Calculated properties

According to r²SCAN, the gallium–vacancy complex (Ga_Al–V_O) in alpha-alumina (R-3c) (charge 0) has a Bader charge of Al (mean over 2 atoms 2.3 Å from the defect's centre) of 2.46 e, a Bader charge of O (mean over 4 atoms 2.4 Å from the defect's centre) of -1.60 e, a Bader charge of Al (one atom 2.5 Å from the defect's centre) of 2.49 e, a Bader charge of O (one atom 2.7 Å from the defect's centre) of -1.70 e, a Bader charge of O (mean over 2 atoms 2.8 Å from the defect's centre) of -1.69 e and a Bader charge of O (one atom 3.0 Å from the defect's centre) of -1.69 e.